Simulation summary

DFT-LDA gives Cl_S (next to 3 W) in TaWS2Se2 in P3m1, trigonal (on 1 of 8 sublattice sites) (remark: doubtful: it includes the strain energy of another functional's geometry) a substitution energy of 0.66 eV.
r2SCAN+D3(BJ) gives Zn2Sc3GaO8 in R-3m, rhombohedral a V/N of 11.4 Å³/atom.
DFT (PBEsol) gives bct indium metal a crystal density of 7.543 g/cm³ and an average nearest-neighbor distance ⟨dNN⟩ of 3.265 Å. As measured, In (I4/mmm) has a density of 7.31 g/cm³ (face-centred tetragonal, 293 K).
DFT (PBEsol) predicts that the (101) surface of dizirconium silicide in I4/mcm, tetragonal (6.2 Å thick film) has a surface energy per unit area of 2.19 J m⁻².
DFT (PBE) predicts that the (111) surface of vacancy-ordered double perovskite cesium hexachlorotellurate(IV) in Fm-3m, cubic (6.2 Å thick film) has a valence band maximum below the vacuum level of 6.13 eV.
PET-MAD-S 1.6 (machine-learned potential) predicts that TaNb3N4 in Imm2, orthorhombic has a modulus of rigidity (Hill average) of 178.0 GPa and a Hill-averaged Young's modulus of 427.7 GPa.
HSE06@PBE gives Ca2NI in R-3m, rhombohedral a calculated minimum direct band gap of 3.590 eV.
AM05 predicts that V_Mo^{×} (site 2 of 2) in molybdenum mononitride in P63/mmc, hexagonal (32-atom supercell, N-rich conditions) (remark: doubtful: it includes the strain energy of another functional's geometry) has a formation enthalpy of -0.35 eV.
DFT (PBE) predicts that the (001) surface of MnTe2 in Fd-3m (10.9 Å film) has an average nearest-neighbor distance ⟨dNN⟩ of 2.652 Å, a slab thickness between the outermost nuclei of 8.337 Å and a shortest nearest-neighbor distance of 2.607 Å.
DFT (PBEsol) predicts that a two-dimensional crystal of Sn4SO3 has a calculated band gap Eg of 1.75 eV.
HSE06 hybrid DFT predicts that Cd_i^{×} in Cd3S2Se in P3m1, trigonal (supercell of 36 atoms) has a calculated largest Eg near the Fermi energy of 1.060 eV.
DFT (PBEsol) predicts that SbGe2 in P2, monoclinic has a crystal density of 6.846 g/cm³, an average nearest-neighbor distance ⟨dNN⟩ of 2.743 Å, a cell parameter a of 2.991 Å, a b of 23.37 Å, a c-axis length of 3.994 Å and a conventional unit-cell parameter β of 111.9 °.
DFT (PBE) predicts that SnPb5Ge6Si8 in Pm, monoclinic has a calculated band gap Eg of 0.00 eV.
r2SCAN meta-GGA gives Mn_Ir in IrPt3Si4 in Pm, monoclinic (on 1 of 4 sublattice sites) a DOS near EF (about ±0.4 eV) of 0.225 states/eV per atom, a spin polarization near EF of -3.33 %, a total magnetic moment per cell of 1.526 μ_B and a maximum site-projected spin moment of 1.744 μ_B.
DFT-LDA predicts that K4NaCl5 in C2/m has a V/N of 26.6 Å³/atom.
DFT (PBE) gives a neutral N-on-Ge antisite in GeSi2N4 in Cc (28-atom cell) a total magnetic moment per cell of 1 μ_B and a maximum site-projected spin moment of 0.241 μ_B.